Computed values

β-Si3N4 (0001) surface with NH2 and NH densities of 6.0 and 6.0 nm⁻², respectively, reaction N-SiH2(NEt2)* + NH2 → N-SiH(NH2)(NEt2)* + H (ligand's substitution by a radical; following N-H* + SiH2(NEt2)2 → N-SiH2(NEt2)* + HNEt2; the grafted Si is bonded to one NH of the surface), cell cross-section 1.50 nm² parallel to the surface by transition-state theory on r2SCAN+rVV10 (remark: not checked against measurements; a barrierless path may exist; a higher saddle may lie on the way; a lower path may exist) => log10 of the rate of crossing the barrier in s⁻¹ (from the gas at 1 Torr, per free site, 100 °C) 1.4, log10 of the rate of crossing the barrier in s⁻¹ (from the gas at 1 Torr, per free site, 200 °C) 1.7, log10 of the rate of crossing the barrier in s⁻¹ (from the gas at 1 Torr, per free site, 300 °C) 1.8, log10 of the rate of crossing the barrier in s⁻¹ (from the gas at 1 Torr, per free site, 400 °C) 2.0
fluorine-passivated β-Ga2O3(010) with 11.6 fluorine atoms per nm², ligand transfer F* + PCl3 → Cl* + PFCl2, which hands Cl to a top Ga atom (originally bonded to 3 F and 2 O), simulation cell with a 1.37 nm² cross-section parallel to the surface by transition-state theory on rev-vdW-DF2//r2SCAN+rVV10 (remark: r2SCAN+rVV10 missed its lab check on barriers; the surface is metastable, as it has a lower form) => log10 of the rate of crossing the barrier in s⁻¹ (from the gas at 1 Torr, per free site, 150 °C) 1.8, log10 of the rate of crossing the barrier in s⁻¹ (from the gas at 1 Torr, per free site, 250 °C) 1.7, log10 of the rate of crossing the barrier in s⁻¹ (from the gas at 1 Torr, per free site, 350 °C) 1.6, log10 of the rate constant of crossing the barrier in s⁻¹ (from the adsorbed state, 150 °C) 6.3, log10 of the rate constant of crossing the barrier in s⁻¹ (from the adsorbed state, 250 °C) 7.5, log10 of the rate constant of crossing the barrier in s⁻¹ (from the adsorbed state, 350 °C) 8.3
bare m-WO3(001) surface, ligand transfer O* + SO2Cl2 → O-SO2Cl* + Cl*, which hands Cl to a top W atom (originally bonded to 5 O), simulation cell with a 1.08 nm² cross-section parallel to the surface by transition-state theory on r2SCAN+rVV10 (remark: not checked against measurements) => log10 of the rate of crossing the barrier in s⁻¹ (from the gas at 1 Torr, per free site, 150 °C) -12.9, log10 of the rate of crossing the barrier in s⁻¹ (from the gas at 1 Torr, per free site, 250 °C) -10.3, log10 of the rate of crossing the barrier in s⁻¹ (from the gas at 1 Torr, per free site, 350 °C) -8.6, log10 of the rate constant of crossing the barrier in s⁻¹ (from the adsorbed state, 150 °C) -9.8, log10 of the rate constant of crossing the barrier in s⁻¹ (from the adsorbed state, 250 °C) -5.5, log10 of the rate constant of crossing the barrier in s⁻¹ (from the adsorbed state, 350 °C) -2.7
otherwise H-saturated Ge(001)(2×1), reaction SiH3Cl(g) → SiH3* + Cl* (dissociative adsorption; SiH3 goes to the Ge atom and Cl to the Sn atom) at neighbouring atoms of two dimers in one row (bare Ge and bare Sn), cell cross-section 2.56 nm² parallel to the surface by transition-state theory on rev-vdW-DF2//r2SCAN+rVV10 (remark: r2SCAN+rVV10 missed its lab check on barriers) => log10 of the rate of crossing the barrier in s⁻¹ (from the gas at 1 Torr, per free site, 300 °C) -0.4, log10 of the rate of crossing the barrier in s⁻¹ (from the gas at 1 Torr, per free site, 400 °C) -0.1, log10 of the rate of crossing the barrier in s⁻¹ (from the gas at 1 Torr, per free site, 500 °C) 0.2, log10 of the rate constant of crossing the barrier in s⁻¹ (from the adsorbed state, 300 °C) 6.9, log10 of the rate constant of crossing the barrier in s⁻¹ (from the adsorbed state, 400 °C) 7.6, log10 of the rate constant of crossing the barrier in s⁻¹ (from the adsorbed state, 500 °C) 8.2
H-covered Ge(111) with one adatom bound to each topmost Ge, etch step (*Ge)GeH2(OH) + HCl(g) → *GeH + GeH2Cl(OH)(g) (HCl breaking the last Ge-Ge back bond), computational cell spanning 1.25 nm² in the surface plane by transition-state theory on rev-vdW-DF2//r2SCAN+rVV10 (remark: r2SCAN+rVV10 missed its lab check on barriers) => log10 of the rate of crossing the barrier in s⁻¹ (from the gas at 1 Torr, per free site, 25 °C) -15.4, log10 of the rate of crossing the barrier in s⁻¹ (from the gas at 1 Torr, per free site, 250 °C) -7.7, log10 of the rate of crossing the barrier in s⁻¹ (from the gas at 1 Torr, per free site, 600 °C) -3.5, log10 of the rate constant of crossing the barrier in s⁻¹ (from the adsorbed state, 25 °C) -12.1, log10 of the rate constant of crossing the barrier in s⁻¹ (from the adsorbed state, 250 °C) -1.8, log10 of the rate constant of crossing the barrier in s⁻¹ (from the adsorbed state, 600 °C) 3.7
glassy AlOF, ligand transfer F* + HI → I* + HF, which hands I to a top Al atom (originally bonded to 4 F and 2 O), simulation cell with a 1.39 nm² cross-section parallel to the surface by transition-state theory on ωB97M-V//r2SCAN+rVV10 (remark: r2SCAN+rVV10 missed its lab check on barriers; a higher saddle may lie on the way; a lower path may exist; one site of one small amorphous model; the barrier may be largely the molecule's release from another site; the products lie above the transition state; the starting site has a lower form) => log10 of the rate of crossing the barrier in s⁻¹ (from the gas at 1 Torr, per free site, 150 °C) -3.5, log10 of the rate of crossing the barrier in s⁻¹ (from the gas at 1 Torr, per free site, 250 °C) -2.5, log10 of the rate of crossing the barrier in s⁻¹ (from the gas at 1 Torr, per free site, 350 °C) -1.8, log10 of the rate constant of crossing the barrier in s⁻¹ (from the adsorbed state, 150 °C) 0.2, log10 of the rate constant of crossing the barrier in s⁻¹ (from the adsorbed state, 250 °C) 2.5, log10 of the rate constant of crossing the barrier in s⁻¹ (from the adsorbed state, 350 °C) 4.1
(100) surface of Si0.5Ge0.5 in the 2×1 reconstruction with one H at each end of every dimer, etch step (*Ge)(*Si)GeF2 + HF(g) → (*Ge)GeF3 + *SiH (HF breaking the Ge-Si back bond; once the site has reacted with 1 HF), at the Ge that loses its 2.39 Å bond, starting from F at 1.75 and 1.77 Å, Si at 2.39 Å and Ge at 2.43 Å, 1.22 nm² surface cell by transition-state theory on HSE06-D3(BJ)//r2SCAN+rVV10 with a CCSD(T) cluster correction (remark: r2SCAN+rVV10 missed its lab check on barriers; one random arrangement of the alloy) => log10 of the rate of crossing the barrier in s⁻¹ (from the gas at 1 Torr, per free site, 25 °C) -28.9, log10 of the rate of crossing the barrier in s⁻¹ (from the gas at 1 Torr, per free site, 250 °C) -15.2, log10 of the rate of crossing the barrier in s⁻¹ (from the gas at 1 Torr, per free site, 600 °C) -7.8, log10 of the rate constant of crossing the barrier in s⁻¹ (from the adsorbed state, 25 °C) -24.5, log10 of the rate constant of crossing the barrier in s⁻¹ (from the adsorbed state, 250 °C) -8.7, log10 of the rate constant of crossing the barrier in s⁻¹ (from the adsorbed state, 600 °C) -0.3
otherwise H-covered diamond(110), reaction H(g) + SiH2Cl* → SiH2* + HCl(g) (abstraction by a radical) at a surface C atom, a neighbouring C bears H, 1.07 nm² cell by transition-state theory on r2SCAN+rVV10 (remark: this method missed its lab check on barriers) => log10 of the rate of crossing the barrier in s⁻¹ (from the gas at 1 Torr, per free site, 700 °C) 4.1, log10 of the rate of crossing the barrier in s⁻¹ (from the gas at 1 Torr, per free site, 900 °C) 4.3, log10 of the rate of crossing the barrier in s⁻¹ (from the gas at 1 Torr, per free site, 1100 °C) 4.5
amorphous SiO2 with a free OH density of 1.4 nm⁻², etch step (*O)SiF3 + H2O(g) → *OH + SiF3(OH)(g) (H2O breaking the last Si-O back bond; once the site has reacted with 2 HF), at the Si atom initially coordinated to three F at 1.56, 1.57 and 1.58 Å and one O at 1.59 Å, breaking the 1.59 Å bond, 1.45 nm² supercell by transition-state theory on HSE06-D3(BJ)//r2SCAN+rVV10 with a ωB97M-V cluster correction (remark: r2SCAN+rVV10 missed its lab check on barriers; a higher saddle may lie on the way; one patch of a glass that a learned potential made; one site of one small amorphous model; the surface is metastable, as it has a lower form) => log10 of the rate of crossing the barrier in s⁻¹ (from the gas at 1 Torr, per free site, 25 °C) -8.0, log10 of the rate of crossing the barrier in s⁻¹ (from the gas at 1 Torr, per free site, 250 °C) -4.0, log10 of the rate of crossing the barrier in s⁻¹ (from the gas at 1 Torr, per free site, 600 °C) -1.8, log10 of the rate constant of crossing the barrier in s⁻¹ (from the adsorbed state, 25 °C) -5.8, log10 of the rate constant of crossing the barrier in s⁻¹ (from the adsorbed state, 250 °C) 1.7, log10 of the rate constant of crossing the barrier in s⁻¹ (from the adsorbed state, 600 °C) 5.6
bare c(4×4)β-reconstructed GaAs(001) surface, reaction SbH3(g) → SbH2* + H* (dissociative adsorption) at the two atoms of one dimer (bare As and bare As), middle dimer of the dimer group, 1.28 nm² slab cell by transition-state theory on rev-vdW-DF2//r2SCAN+rVV10 (remark: r2SCAN+rVV10 missed its lab check on barriers) => log10 of the rate of crossing the barrier in s⁻¹ (from the gas at 1 Torr, per free site, 400 °C) -4.7, log10 of the rate of crossing the barrier in s⁻¹ (from the gas at 1 Torr, per free site, 550 °C) -3.2, log10 of the rate of crossing the barrier in s⁻¹ (from the gas at 1 Torr, per free site, 700 °C) -2.2, log10 of the rate constant of crossing the barrier in s⁻¹ (from the adsorbed state, 400 °C) 3.4, log10 of the rate constant of crossing the barrier in s⁻¹ (from the adsorbed state, 550 °C) 5.0, log10 of the rate constant of crossing the barrier in s⁻¹ (from the adsorbed state, 700 °C) 6.2
otherwise clean GaSb(110), reaction PH3(g) + CH3* → PH2* + CH4(g) (exchange with a surface group; the molecule's H atom bonds to the surface group's C atom, and the rest of the molecule stays on the surface) at a surface Ga atom, a neighbouring Sb bears H, 1.58 nm² cell by transition-state theory on RPBE//r2SCAN+rVV10 (remark: not checked against measurements) => log10 of the rate of crossing the barrier in s⁻¹ (from the gas at 1 Torr, per free site, 400 °C) -6.8, log10 of the rate of crossing the barrier in s⁻¹ (from the gas at 1 Torr, per free site, 550 °C) -5.2, log10 of the rate of crossing the barrier in s⁻¹ (from the gas at 1 Torr, per free site, 700 °C) -4.1
bare a-Al2O3, etch step CF3I(g) → CF3 (on 1 O) + I (on 1 Al), with the surface's O-Al and O-Al formed, and O-Al parted (CF3I breaking its C-I bond), computational cell spanning 1.11 nm² in the surface plane by transition-state theory on RPBE//r2SCAN+rVV10 (remark: not checked against measurements; one patch of a glass that a learned potential made) => log10 of the rate of crossing the barrier in s⁻¹ (from the gas at 1 Torr, per free site, 25 °C) -25.8, log10 of the rate of crossing the barrier in s⁻¹ (from the gas at 1 Torr, per free site, 250 °C) -14.1, log10 of the rate of crossing the barrier in s⁻¹ (from the gas at 1 Torr, per free site, 600 °C) -7.7